At the r2SCAN meta-GGA level, a Ga atom (bonded to 4 O at 1.82 to 1.88 Å) (the 3rd highest in coupling of 3 such) in a-InGaZnO (In:Ga:Zn = 1:4:1) (no defects, quench #6) (remark: such values missed their lab check; a learned potential made the glass) shows a ⁷¹Ga NMR quadrupolar coupling parameter C_Q of -12.6 MHz and a η (EFG) of 0.47.
At the r2SCAN meta-GGA level, the substitutional-interstitial Mn-O pair (Mn on the Ru site) in Ru in P6_3/mmc (96-site supercell, pair separation 2.81 Å, 3 common host neighbors, O coordinated by 4 Ru) shows a d_min(O-Ru) of 1.88 Å.
At the HSE06 on r2SCAN geometries level, an O atom (bonded to 1 Ga and 2 Zn; 2.92 Å from the defect) at interstitial H (charge +1; as a hydroxyl; nearest metals Zn at 2.4 Å, Zn at 2.5 Å, Zn at 2.5 Å, Ga at 3.0 Å and Zn at 3.0 Å) in amorphous Ga-Zn-O with Ga:Zn = 1:1 (remark: such values missed their lab check; a learned potential made the glass) shows a ¹⁷O quadrupolar coupling constant C_Q of 5.17 MHz.
According to r2SCAN meta-GGA, Si on Hf's site next to Y on Hf's site in HfO2 in Pca21 (charge -1, C1 symmetry, local vibrational mode: the 2nd highest of 3) (remark: its lab check passed, but had no case like this; may lie within the host's longitudinal optical band) has a mode frequency (harmonic) of 819 cm^-1 and a harmonic frequency with the defect's ²⁸Si replaced by ³⁰Si of 814 cm^-1.